1. GaIn5PSb5 [Cm, #8]: PBE calculated band gap E_g 0.0 eV
2. GeNiPtSi [P4mm, #99]: PBEsol a 3.318 Å, unit cell dimension c 4.958 Å, calculated density 10.79 g/cm³, mean nearest-neighbor separation 2.438 Å, average distance from Si to its 10 nearest neighbors 2.639 Å, average distance from Ge to its 10 nearest neighbors 2.628 Å
3. Mn2NiAu [P4/mmm]: LDA magnetic moment 2.0 μ_B/atom
4. In2LiRu [Fm-3m, #225]: PBEsol near-Fermi-level density of states (DOS, window half-width ≈ 0.4 eV) 0.467 states/eV per atom